hafnium carbide (Fm-3m, #225), substitutional magnesium on the hafnium site by optB86b-vdW on r2SCAN geometries (remark: not checked against measurements) -> defect formation energy of dissolved Mg, chemical potentials fixed by bulk Mg and bulk Hf 4.56 eV
dititanium nitride (P4₂/mnm, #136), substitutional indium on the nitrogen site, Δμi ≤ 0 and vacancy E_f ≥ 0 as the only bounds on the rich limits, no limits from other compounds by r2SCAN meta-GGA (remark: not checked against measurements) -> solution energy of In under Ti-rich conditions, relative to bulk In 5.83 eV, solution energy of In under N-rich conditions, relative to bulk In 10.24 eV
GeO₂ in the amorphous state, one He atom, at the minimum-energy site of one simulation cell, centre 3.1 Å from the closest atom of the guest-free glass, closest contact He···O = 3.09 Å by rev-vdW-DF2 on r2SCAN+rVV10 geometries (remark: not checked against measurements; a learned potential made the glass) -> E_sol (vs. free gas, < 0 if bound) -0.05 eV
trimolybdenum silicide (Pm-3n, #223), substitutional tungsten on the molybdenum site by optB86b-vdW on r2SCAN geometries (remark: not checked against measurements) -> defect formation energy of dissolved W, chemical potentials fixed by bulk W and bulk Mo 0.34 eV
amorphous SnO2, one Kr atom, at one cell's lowest site, centred 2.28 Å from the nearest atom of the undisturbed glass, closest contact Kr to O 2.65 Å by rev-vdW-DF2 on r2SCAN+rVV10 geometries (remark: not checked against measurements; a learned potential made the glass) -> E_sol (vs. free gas, < 0 if bound) 1.68 eV
molybdenum mononitride (Pnma, #62), substitutional indium on the nitrogen site, Δμi ≤ 0 and vacancy E_f ≥ 0 as the only bounds on the rich limits, no limits from other compounds by optB86b-vdW on r2SCAN geometries (remark: not checked against measurements; the perfect host can distort, which makes this less sure) -> solution energy of In under Mo-rich conditions, relative to bulk In 7.95 eV, solution energy of In under N-rich conditions, relative to bulk In 9.03 eV
TaN (P-62m), I trapped at a vacancy of N, I next to 5 Ta and 6 N, including the vacancy's formation, I taken from I2 gas, removed N referred to the pure element by PBEsol on rescaled r2SCAN geometries (remark: not checked against measurements; the small cell strains the trapped impurity, raising its energy) -> solution energy without ZPE correction 12.28 eV, energy of dissolution (r2SCAN ZPVE included) 12.32 eV
p-OSG (SiCOH) with 2 CH3 per 3 Si (cell composition Si₂₇C₁₈O₄₅H₅₄), one NO molecule, at the minimum-energy site of one simulation cell, centre 2.78 Å from the closest atom of the guest-free glass, closest contact O···H = 2.70 Å by r2SCAN on r2SCAN+rVV10 geometries (remark: not checked against measurements; the glass is a bond-switching model; the search can miss sites where the gas takes an electron or reacts) -> E_sol (vs. free gas, < 0 if bound) -0.09 eV